Computed values

Crystal & System & Theory & Remark & net Rh growth per cycle at 100 °C [atoms/nm²] \\
\hline
Rh(cod)Cp/purge/O$_{2}$/purge cycle for thermal ALD of Rh on Rh(211) & doses: 10 Pa for 2 s then 100 Pa for 10 s, with 5 s purges, cod: 1,5-cyclooctadiene & a mean-field microkinetic model on RPBE//rev-vdW-DF2 (worse than guessing on published processes) & this model missed its lab check; depends on steps whose barriers are unknown; every site acts as a step edge in the model; the precursor already loosens a ligand as it lands; the model has no sink for the precursor's carbon, so any that stays limits growth; crowding rests on a rough rule; saturation is unsure, as dense layers rebuild the surface; no growth of Rh; that may be false, as this functional puts deposition too far uphill & 0.00 \\